Computed values

The reaction [C4H10O3P]* + Mo(cht)(CO)3 → [C4H10O3P]Mo(cht)(CO)2* + CO (Mo(cht)(CO)3 = tricarbonyl(cycloheptatriene)molybdenum) at a full inhibitor layer of butylphosphonic acid (bound by BuPO3H2 + OH* → PC4H10O3* + H2O; 3.4 per nm²) on OH-terminated amorphous SiO2 (4.1 OH nm⁻²) (surface cell area 1.45 nm²) was studied in rev-vdW-DF2//r2SCAN+rVV10 (remark: not checked against measurements; one patch of a glass that a learned potential made; the separated products may be too high; the slab has a lower form), where its energy of the separated products relative to the separated reactants equals 1.47 eV.
Within r2SCAN+rVV10, the reaction C4H12NSi* + H2O → C4H13NOSi + H* at a full inhibitor layer of bis(dimethylamino)dimethylsilane (bound by SiMe2(NMe2)2 + H* → SiC4H12N* + C2H7N; 1.7 per nm²) on OH-terminated amorphous HfO2 (6.7 OH nm⁻²) (surface cell area 1.19 nm²) (remark: this method missed its lab check on layers' densities and losses; one patch of a glass that a learned potential made) is found to have an energy of the adsorbed products relative to the separated reactants of 0.31 eV, an energy of the separated products relative to the separated reactants of 1.00 eV and a gaseous product desorption energy of 0.68 eV.